Computed values

1. amorphous In-Ga-Zn oxide (In:Ga:Zn = 2:1:2), O atom (bonded to 2 Ga and 1 Zn; 2.65 Å from the defect) at an O vacancy holding one H (charge +1; as H on metal; the missing O was bonded to 2 In and 1 Zn; nearest metals In at 2.0 Å, Zn at 2.1 Å, In at 2.1 Å, Zn at 2.9 Å and Ga at 3.6 Å): DFT (r2SCAN) (remark: not checked against measurements; a learned potential made the glass; without the cell's charged background, about 0.2 eV higher per unit of positive charge; with the core hole its sign may differ) initial-state O 1s binding-energy shift (relative to its element's mean in the defect-free film) 0.58 eV, initial-state O 1s binding-energy shift (relative to the same atom without the defect) 0.28 eV
2. amorphous phase of In-Ga-Zn-O with 10:1:1 cation stoichiometry, O atom (bonded to 3 In; 3.67 Å from the defect) at interstitial H (charge -1; as a hydroxyl; nearest metals In at 2.4 Å, In at 2.5 Å, In at 2.7 Å, In at 2.9 Å and Ga at 3.2 Å): DFT (r2SCAN) (remark: not checked against measurements; a learned potential made the glass; it may ionize in a larger cell; metals trap two of the electrons, and in HSE06 such forms are almost never as stable as charge +1; includes a lasting rearrangement of the glass; without the cell's charged background, about 0.2 eV higher per unit of positive charge; with the core hole its sign may differ) initial-state O 1s binding-energy shift (relative to its element's mean in the defect-free film) -0.31 eV, initial-state O 1s binding-energy shift (relative to the same atom without the defect) -0.41 eV
3. amorphous In-Ga-Zn oxide (In:Ga:Zn = 1:1:2), O atom (bonded to 1 Ga and 3 Zn; 3.42 Å from the defect) at interstitial H (charge +1; as a hydroxyl; nearest metals Zn at 2.4 Å, Zn at 2.6 Å, Ga at 2.6 Å, In at 2.8 Å and Ga at 2.8 Å): DFT (r2SCAN) (remark: not checked against measurements; a learned potential made the glass; without the cell's charged background, about 0.2 eV higher per unit of positive charge; with the core hole its sign may differ) initial-state O 1s binding-energy shift (relative to its element's mean in the defect-free film) 0.76 eV, initial-state O 1s binding-energy shift (relative to the same atom without the defect) 0.06 eV
4. amorphous In-Ga mixed oxide with a molar In-to-Ga ratio of 1:5, O atom (bonded to 1 In and 2 Ga; 3.12 Å from the defect) at interstitial H (charge +1; as a hydroxyl; nearest metals Ga at 2.3 Å, Ga at 2.5 Å, In at 2.5 Å, Ga at 2.6 Å and Ga at 3.0 Å): DFT (r2SCAN) (remark: not checked against measurements; a learned potential made the glass; without the cell's charged background, about 0.2 eV higher per unit of positive charge; with the core hole its sign may differ) initial-state O 1s binding-energy shift (relative to its element's mean in the defect-free film) -0.42 eV, initial-state O 1s binding-energy shift (relative to the same atom without the defect) -0.14 eV
5. amorphous Ga-Zn oxide (Ga:Zn = 1:1), O atom (bonded to 2 Ga and 1 Zn; 3.55 Å from the defect) at interstitial H (charge +1; as a hydroxyl; nearest metals Zn at 2.3 Å, Zn at 2.4 Å, Zn at 2.4 Å, Zn at 2.6 Å and Ga at 3.6 Å): DFT (r2SCAN) (remark: not checked against measurements; a learned potential made the glass; without the cell's charged background, about 0.2 eV higher per unit of positive charge; with the core hole its sign may differ) initial-state O 1s binding-energy shift (relative to its element's mean in the defect-free film) 0.05 eV, initial-state O 1s binding-energy shift (relative to the same atom without the defect) -0.10 eV
6. amorphous In-Zn oxide (In:Zn = 1:2), O atom (bonded to 1 In and 4 Zn; to 4 Zn without the defect; 2.82 Å from the defect) at an O vacancy (charge 0; the missing O was bonded to 2 In and 2 Zn; nearest metals Zn at 2.1 Å, Zn at 2.2 Å, In at 2.3 Å, In at 2.6 Å and Zn at 3.3 Å): DFT (r2SCAN) (remark: not checked against measurements; a learned potential made the glass; with the core hole its sign may differ) initial-state O 1s binding-energy shift (relative to its element's mean in the defect-free film) 0.19 eV, initial-state O 1s binding-energy shift (relative to the same atom without the defect) 0.27 eV
7. amorphous phase of In-Ga-Zn-O with 2:1:3 cation stoichiometry, O atom (neighbours Zn at 1.89 Å (which has 3 O), Zn at 1.89 Å (4 O), In at 2.00 Å (5 O); 2.52 Å from the defect) at an O vacancy holding one H (charge -1; as H on metal; the missing O was bonded to 2 In and 2 Zn; nearest metals Zn at 1.7 Å, In at 1.8 Å, Zn at 2.0 Å, In at 2.4 Å and In at 3.5 Å): DFT (r2SCAN) (remark: not checked against measurements; a learned potential made the glass; it may ionize in a larger cell; metals trap two of the electrons, and in HSE06 such forms are almost never as stable as charge +1; without the cell's charged background, about 0.2 eV higher per unit of positive charge; with the core hole its sign may differ) initial-state O 1s binding-energy shift (relative to its element's mean in the defect-free film) -0.61 eV, initial-state O 1s binding-energy shift (relative to the same atom without the defect) -0.55 eV
8. amorphous phase of In-Ga-Zn-O with 1:3:6 cation stoichiometry, O atom (bonded to 2 Ga and 1 Zn; 3.42 Å from the defect) at an O vacancy holding one H (charge +1; as H on metal; the missing O was bonded to 1 Ga and 3 Zn; nearest metals Ga at 1.8 Å, Zn at 2.0 Å, Zn at 2.3 Å, Zn at 2.8 Å and Ga at 3.4 Å): DFT (r2SCAN) (remark: not checked against measurements; a learned potential made the glass; without the cell's charged background, about 0.2 eV higher per unit of positive charge; with the core hole its sign may differ) initial-state O 1s binding-energy shift (relative to its element's mean in the defect-free film) 0.01 eV, initial-state O 1s binding-energy shift (relative to the same atom without the defect) 0.02 eV
9. amorphous In-Ga mixed oxide with a molar In-to-Ga ratio of 2:1, O atom (bonded to 1 In and 2 Ga; to 2 In and 2 Ga without the defect; 2.63 Å from the defect) at interstitial H (charge -1; as a hydroxyl; nearest metals In at 2.6 Å, In at 2.8 Å, In at 2.8 Å, In at 2.8 Å and Ga at 2.8 Å): DFT (r2SCAN) (remark: not checked against measurements; a learned potential made the glass; metals trap two of the electrons, and in HSE06 such forms are almost never as stable as charge +1; includes a lasting rearrangement of the glass; without the cell's charged background, about 0.2 eV higher per unit of positive charge; with the core hole its sign may differ) initial-state O 1s binding-energy shift (relative to its element's mean in the defect-free film) -0.51 eV, initial-state O 1s binding-energy shift (relative to the same atom without the defect) -0.32 eV
10. amorphous Ga-Zn mixed oxide with a molar Ga-to-Zn ratio of 1:2, O atom (bonded to 2 Ga and 1 Zn; to 3 Ga without the defect; 1.59 Å from the defect) at an O vacancy (charge +2; the missing O was bonded to 1 Ga and 2 Zn; nearest metals Zn at 2.0 Å, Ga at 2.0 Å, Zn at 2.2 Å, Ga at 3.2 Å and Zn at 3.2 Å): DFT (r2SCAN) (remark: not checked against measurements; a learned potential made the glass; includes a lasting rearrangement of the glass; without the cell's charged background, about 0.2 eV higher per unit of positive charge; with the core hole its sign may differ) initial-state O 1s binding-energy shift (relative to its element's mean in the defect-free film) 0.13 eV, initial-state O 1s binding-energy shift (relative to the same atom without the defect) 0.32 eV
11. amorphous-phase Ga2O3, O atom (bonded to 3 Ga; 2.70 Å from the defect) at interstitial H (charge -1; as a hydroxyl; nearest metals Ga at 2.4 Å, Ga at 2.5 Å, Ga at 2.7 Å, Ga at 3.3 Å and Ga at 3.3 Å): DFT (r2SCAN) (remark: not checked against measurements; a learned potential made the glass; metals trap two of the electrons; includes a lasting rearrangement of the glass; without the cell's charged background, about 0.2 eV higher per unit of positive charge; with the core hole its sign may differ) initial-state O 1s binding-energy shift (relative to its element's mean in the defect-free film) -0.42 eV, initial-state O 1s binding-energy shift (relative to the same atom without the defect) -0.01 eV
12. amorphous phase of In-Ga-Zn-O with 1:1:4 cation stoichiometry, O atom (bonded to 2 In and 2 Zn; 3.44 Å from the defect) at an O vacancy (charge +2; the missing O was bonded to 1 In and 3 Zn; nearest metals Zn at 1.8 Å, Zn at 2.0 Å, Zn at 2.2 Å, In at 2.4 Å and Ga at 3.5 Å): DFT (r2SCAN) (remark: not checked against measurements; a learned potential made the glass; without the cell's charged background, about 0.2 eV higher per unit of positive charge; with the core hole its sign may differ) initial-state O 1s binding-energy shift (relative to its element's mean in the defect-free film) -0.27 eV, initial-state O 1s binding-energy shift (relative to the same atom without the defect) -0.12 eV
13. amorphous Ga-Zn mixed oxide with a molar Ga-to-Zn ratio of 5:1, O atom (bonded to 3 Ga; to 2 Ga without the defect; 2.58 Å from the defect) at an O vacancy holding two H (charge 0; as two H on metals; the missing O was bonded to 3 Ga; nearest metals Ga at 1.7 Å, Ga at 1.9 Å, Ga at 2.0 Å, Ga at 3.2 Å and Zn at 3.2 Å): DFT (r2SCAN) (remark: not checked against measurements; a learned potential made the glass; includes a lasting rearrangement of the glass; with the core hole its sign may differ) initial-state O 1s binding-energy shift (relative to its element's mean in the defect-free film) -0.21 eV, initial-state O 1s binding-energy shift (relative to the same atom without the defect) 0.38 eV
14. amorphous phase of In-Ga-Zn-O with 3:2:1 cation stoichiometry, O atom (bonded to 2 In and 2 Ga; 2.72 Å from the defect) at an O vacancy holding one H (charge -1; as H on metal; the missing O was bonded to 2 In, 1 Ga and 1 Zn; nearest metals Zn at 1.8 Å, Ga at 2.0 Å, In at 2.2 Å, In at 2.6 Å and In at 3.3 Å): DFT (r2SCAN) (remark: not checked against measurements; a learned potential made the glass; it may ionize in a larger cell; metals trap two of the electrons, and in HSE06 such forms are almost never as stable as charge +1; includes a lasting rearrangement of the glass; without the cell's charged background, about 0.2 eV higher per unit of positive charge; with the core hole its sign may differ) initial-state O 1s binding-energy shift (relative to its element's mean in the defect-free film) 0.38 eV, initial-state O 1s binding-energy shift (relative to the same atom without the defect) -0.01 eV
15. amorphous InGaZnO4 of low density (5.24 g/cm³), O atom (bonded to 3 In; 3.95 Å from the defect) at an O vacancy with one H 3.9 Å away (charge -1; as H on metal; the missing O was bonded to 2 In and 1 Ga; the metals nearest to the vacant site are In at 1.6 Å, In at 2.0 Å, In at 2.9 Å, In at 3.5 Å and Ga at 3.5 Å): DFT (r2SCAN) (remark: not checked against measurements; a learned potential made the glass; metals trap two of the electrons, and in HSE06 such forms are almost never as stable as charge +1; without the cell's charged background, about 0.2 eV higher per unit of positive charge; with the core hole its sign may differ) initial-state O 1s binding-energy shift (relative to its element's mean in the defect-free film) -0.61 eV, initial-state O 1s binding-energy shift (relative to the same atom without the defect) -0.12 eV
16. amorphous In-Zn oxide (In:Zn = 1:3), O atom (bonded to 2 In and 2 Zn; 3.47 Å from the defect) at an O vacancy holding one H (charge -1; as H on metal; the missing O was bonded to 3 In and 1 Zn; nearest metals In at 1.6 Å, In at 2.0 Å, Zn at 2.3 Å, In at 2.7 Å and In at 3.6 Å): DFT (r2SCAN) (remark: not checked against measurements; a learned potential made the glass; it may ionize in a larger cell; metals trap two of the electrons, and in HSE06 such forms are almost never as stable as charge +1; without the cell's charged background, about 0.2 eV higher per unit of positive charge; with the core hole its sign may differ) initial-state O 1s binding-energy shift (relative to its element's mean in the defect-free film) -0.43 eV, initial-state O 1s binding-energy shift (relative to the same atom without the defect) -0.27 eV
17. amorphous phase of In-Ga-Zn-O with 3:1:2 cation stoichiometry, O atom (bonded to 1 Ga and 3 Zn; 3.26 Å from the defect) at an O vacancy holding two H (charge 0; as two H on metals; the missing O was bonded to 2 In, 1 Ga and 1 Zn; nearest metals In at 2.0 Å, In at 2.2 Å, Ga at 2.3 Å, Zn at 2.8 Å and Ga at 3.3 Å): DFT (r2SCAN) (remark: not checked against measurements; a learned potential made the glass; includes a lasting rearrangement of the glass; with the core hole its sign may differ) initial-state O 1s binding-energy shift (relative to its element's mean in the defect-free film) 0.56 eV, initial-state O 1s binding-energy shift (relative to the same atom without the defect) -0.05 eV
18. amorphous phase of In-Ga-Zn-O with 2:1:1 cation stoichiometry, O atom (bonded to 2 In and 1 Zn; 3.25 Å from the defect) at interstitial H (charge -1; as a hydroxyl; nearest metals Zn at 2.4 Å, Zn at 2.4 Å, Ga at 2.8 Å, In at 2.9 Å and Ga at 3.0 Å): DFT (r2SCAN) (remark: not checked against measurements; a learned potential made the glass; it may ionize in a larger cell; metals trap two of the electrons, and in HSE06 such forms are almost never as stable as charge +1; without the cell's charged background, about 0.2 eV higher per unit of positive charge; with the core hole its sign may differ) initial-state O 1s binding-energy shift (relative to its element's mean in the defect-free film) -0.38 eV, initial-state O 1s binding-energy shift (relative to the same atom without the defect) -0.27 eV
19. amorphous In-Zn mixed oxide with a molar In-to-Zn ratio of 2:1, O atom (bonded to 2 In and 2 Zn; 3.98 Å from the defect) at interstitial H (charge -1; as a hydroxyl; nearest metals In at 2.4 Å, In at 2.5 Å, Zn at 2.6 Å, In at 2.7 Å and In at 2.8 Å): DFT (r2SCAN) (remark: not checked against measurements; a learned potential made the glass; it may ionize in a larger cell; metals trap two of the electrons, and in HSE06 such forms are almost never as stable as charge +1; includes a lasting rearrangement of the glass; without the cell's charged background, about 0.2 eV higher per unit of positive charge; with the core hole its sign may differ) initial-state O 1s binding-energy shift (relative to its element's mean in the defect-free film) 0.07 eV, initial-state O 1s binding-energy shift (relative to the same atom without the defect) 0.23 eV
20. amorphous Ga-Zn mixed oxide with a molar Ga-to-Zn ratio of 2:1, O atom (bonded to 2 Ga; 2.53 Å from the defect) at an O vacancy (charge 0; the missing O was bonded to 2 Ga and 1 Zn; nearest metals Ga at 1.2 Å, Ga at 1.5 Å, Zn at 2.7 Å, Ga at 3.5 Å and Zn at 3.6 Å): DFT (r2SCAN) (remark: not checked against measurements; a learned potential made the glass; includes a lasting rearrangement of the glass; with the core hole its sign may differ) initial-state O 1s binding-energy shift (relative to its element's mean in the defect-free film) -0.99 eV, initial-state O 1s binding-energy shift (relative to the same atom without the defect) -0.33 eV
21. amorphous In-Ga mixed oxide with a molar In-to-Ga ratio of 1:1, O atom (bonded to 1 In and 2 Ga; 1.92 Å from the defect) at an O vacancy holding two H (charge +2; as one H on metal and a hydroxyl; the missing O was bonded to 2 In and 2 Ga; nearest metals Ga at 2.0 Å, In at 2.3 Å, Ga at 2.3 Å, In at 3.0 Å and In at 3.3 Å): DFT (r2SCAN) (remark: not checked against measurements; a learned potential made the glass; without the cell's charged background, about 0.2 eV higher per unit of positive charge; with the core hole its sign may differ) initial-state O 1s binding-energy shift (relative to its element's mean in the defect-free film) 0.02 eV, initial-state O 1s binding-energy shift (relative to the same atom without the defect) 0.34 eV
22. amorphous In-Zn mixed oxide with a molar In-to-Zn ratio of 1:1, O atom (bonded to 4 In; 2.75 Å from the defect) at an O vacancy holding one H (charge +1; as H on metal; the missing O was bonded to 3 In and 1 Zn; nearest metals Zn at 1.8 Å, In at 2.2 Å, In at 2.3 Å, In at 2.8 Å and In at 2.9 Å): DFT (r2SCAN) (remark: not checked against measurements; a learned potential made the glass; without the cell's charged background, about 0.2 eV higher per unit of positive charge; with the core hole its sign may differ) initial-state O 1s binding-energy shift (relative to its element's mean in the defect-free film) 0.43 eV, initial-state O 1s binding-energy shift (relative to the same atom without the defect) 0.05 eV
23. amorphous phase of In-Ga-Zn-O with 5:1:6 cation stoichiometry, O atom (bonded to 2 In and 2 Zn; 4.00 Å from the defect) at interstitial H (charge -1; as a hydroxyl; nearest metals Zn at 2.4 Å, Zn at 2.4 Å, In at 2.6 Å, In at 2.7 Å and Ga at 3.1 Å): DFT (r2SCAN) (remark: not checked against measurements; a learned potential made the glass; it may ionize in a larger cell; metals trap two of the electrons, and in HSE06 such forms are almost never as stable as charge +1; without the cell's charged background, about 0.2 eV higher per unit of positive charge; with the core hole its sign may differ) initial-state O 1s binding-energy shift (relative to its element's mean in the defect-free film) 0.07 eV, initial-state O 1s binding-energy shift (relative to the same atom without the defect) 0.14 eV
24. amorphous phase of In-Ga-Zn-O with 2:3:1 cation stoichiometry, O atom (bonded to 2 In and 1 Ga; 2.91 Å from the defect) at an O vacancy with one H 4.2 Å away (charge -1; as H on metal; the missing O was bonded to 2 In and 2 Ga; the metals nearest to the vacant site are In at 1.6 Å, Zn at 1.8 Å, Ga at 1.9 Å, Ga at 3.1 Å and Ga at 3.6 Å): DFT (r2SCAN) (remark: not checked against measurements; a learned potential made the glass; it may ionize in a larger cell; metals trap two of the electrons, and in HSE06 such forms are almost never as stable as charge +1; without the cell's charged background, about 0.2 eV higher per unit of positive charge; with the core hole its sign may differ) initial-state O 1s binding-energy shift (relative to its element's mean in the defect-free film) -0.21 eV, initial-state O 1s binding-energy shift (relative to the same atom without the defect) -0.04 eV